Calculated properties

At the r2SCAN+rVV10 level, the band of the O-H stretch of hydrogen-bonded OH bonded to Si (the lower in wavenumber of 2 such; one mode per cell) at the reacting site after the step O-H* + SiMe3(NMe2) → O-SiMe3* + HNMe2 on α-quartz SiO2(0001) (9.7 geminal silanols nm⁻²) (simulation cell of 1.4 nm²) (remark: such values missed their lab check in r2SCAN+rVV10; the product may have lower forms; rough for a hydrogen-bonded group) shows an anharmonic wavenumber (Morse estimate) of 3072 cm-1.